Simulation summary

Calculations on Sr2ZnCoO4 (P3121) with HSE06 hybrid DFT yield a largest site-resolved magnetic moment of 2.43 μ_B, a magnetisation μ<sub>0M</sub> of 0.00 T and a lowest energy among non-FM spin configurations, referenced to FM of -2 meV per magnetic atom. With r2SCAN+U, we obtain for Na3CrO4 (Pnma) (remark: the magnetic order is undecided) a largest site-resolved magnetic moment of 0.79 μ_B and a magnetisation μ<sub>0M</sub> of 0.10 T. Calculations on K<sub>4</sub>Cr<sub>4</sub>Te<sub>7</sub>Se (No. 160) with HSE06 hybrid DFT yield a largest site-resolved magnetic moment of 3.48 μ_B and a magnetisation μ<sub>0M</sub> of 0.31 T. Calculations on V<sub>2</sub>MoO<sub>6</sub> (No. 136) with r2SCANh yield a largest site-resolved magnetic moment of 1.44 μ_B, a magnetisation μ<sub>0M</sub> of 0.00 T and a lowest energy among non-FM spin configurations, referenced to FM of -25 meV per magnetic atom.